VHfS₂Se₂, Te_Se (next to 2 Hf and 1 V) in a sheet, 1 in 12 by r2SCAN (remark: doubtful) => workfunction 5.96 eV
SnCaTeO₆ (11-20) [P312, No. 149], 5.3 Å film by HISS => calculated band gap Eg 4.20 eV
Sn₃Ni₂, (0001) film, about 12 Å thick, with In for the outermost Sn by PBEsol => mean nearest-neighbor separation 2.536 angstrom, distance between the outermost atomic planes 10.54 angstrom, shortest interatomic distance between a substituted site and the remainder of the film 2.602 angstrom
Mo₂S₂SeTe, I_S (site 1 of 2) in a sheet, 1 in 12 by TASK (remark: doubtful) => workfunction 3.39 eV